Computed values

K on Mo's site in 2H-MoTe2 (P63/mmc) was studied in r²SCAN+rVV10, where its shortest K–Te bond length, q = -2 equals 3.00 Å and its K off-site displacement, q = -2 equals 0.06 Å.